Simulation summary

Compound & System & Method & Remark & +2/+1 trap level above the valence band edge of amorphous La$_{2}$O$_{3}$ [eV] \\
\hline
O-deficient site (V_O) with added F close to the a-La$_{2}$O$_{3}$/a-SiO$_{2}$ interface & 6.1 Å into the a-La$_{2}$O$_{3}$ from interface 1 & DFT (r2SCAN) & one site in one model; a metastable level in HSE06; includes a wider rearrangement of the stack; the same calculation in HSE06 missed its lab check & 0.33 \\